Calculated properties

Compound & Space group & Theory & Reflectance at 450 nm [%] & Reflectance at 550 nm [%] & Reflectance at 633 nm [%] & Reflectance at 650 nm [%] \\
\hline
CaMg$_{2}$BiN & P4/mmm, No. 123 & r2SCAN & 40 & 36 & 34 & 34 \\
SmNiGa4 & Cmcm & r2SCAN & 59 & 58 & 61 & 61 \\
Ta$_{4}$WIr$_{5}$ & P4/mmm, No. 123 & r2SCAN & 57 & 51 & 46 & 44 \\
Cu$_{2}$SF & R$\bar{3}$m, No. 166 & r2SCAN & 17 & 21 & 7 & 8 \\
Mg$_{6}$RuGa$_{2}$ & P$\bar{6}$2m, No. 189 & r2SCAN & 63 & 68 & 69 & 69 \\
YPd$_{2}$P$_{2}$ & P4/nmm, No. 129 & r2SCAN & 47 & 47 & 45 & 47 \\
Cu4Zn5 & I4/mmm & r2SCAN & 63 & 66 & 68 & 68 \\
CaZn$_{2}$BiSb & P3m1, No. 156 & r²SCAN+rVV10 & 51 & 46 & 44 & 44 \\
Ca$_{8}$Mg$_{2}$Rh & C2/m, No. 12 & r2SCAN & 51 & 63 & 66 & 66 \\
Au$_{5}$InTe & P4/mmm, No. 123 & r2SCAN & 60 & 66 & 72 & 72 \\
Y3Zn9Ge2 & Immm & r2SCAN & 57 & 58 & 57 & 57 \\
Mg$_{2}$Pt$_{9}$In & P4/mmm, No. 123 & r2SCAN & 63 & 69 & 60 & 59 \\
CaIrIn2Al2 & Pmma & r2SCAN & 61 & 57 & 54 & 53 \\
ErGa$_{3}$ & Pm$\bar{3}$m, No. 221 & r2SCAN & 72 & 71 & 69 & 69 \\
La$_{3}$Pd$_{7}$Cu$_{2}$ & R$\bar{3}$m, No. 166 & r2SCAN & 54 & 56 & 57 & 57 \\
Y$_{5}$P$_{4}$Se & C2/m, No. 12 & r2SCAN & 34 & 33 & 31 & 31 \\